Q: What does r2SCAN ΔSCF on r2SCAN+rVV10 geometries give for a surface Ru atom (bonded to 9 Ru, and to F of the adsorbate; 1.2 Å below the adsorbate-free surface's top heavy atom) beside intact adsorbed CH3F on Ru(0001) with one hcp-bound O atom per four top-layer Ru atoms (2×2 periodicity) (adsorbed at an areal density of 0.99/nm²) (remark: its lab check passed, but had no case like this)?
A: The core-level Ru 3d5/2 binding energy (from the Fermi level, calibrated to one measured line) is 279.61 eV, the core-level Ru 3d5/2 binding-energy shift (relative to the substrate's own line) is -0.38 eV, the initial-state part of the Ru 3d5/2 shift (relative to the substrate's own line) is -0.32 eV and the final-state (screening) part of the Ru 3d5/2 shift (relative to the substrate's own line) is -0.06 eV.